With r2SCAN, we obtain for CdLa6Zn3 (Amm2, #38) a mean Cd–neighbor distance (8 nearest neighbors) of 3.314 angstrom.